Simulation summary

Q: What does r2SCAN give for H hopping between interstitial positions in tantalum(III) nitride (TaN) [P-62m] (at the highest saddle for diffusion in three dimensions, H next to 1 N, host N displaced off the lattice sites)?
A: The shortest hydrogen-nitrogen distance is 1.04 Å, the distance from H to the nearest ideal N lattice site (vacant) is 0.88 Å and the hydrogen hopping distance is 3.54 Å.